With PBE, we obtain for Au<sub>2</sub>PbS<sub>3</sub> (Cc) (on the lattice of Au2SnS3) an average nearest-neighbor distance of 2.377 Å and a Pb-site bond length averaged over the 4 nearest neighbours of 2.582 Å.
With r2SCAN, we obtain for Co<sub>4</sub>NiSi<sub>10</sub> (R-3m) (+4.5% shear strain between [1-100] and [0001]) an average nearest-neighbor distance of 2.284 Å, a shortest Ni nearest-neighbour distance of 2.305 Å and a first-shell Ni bond distance (max.) of 2.362 Å.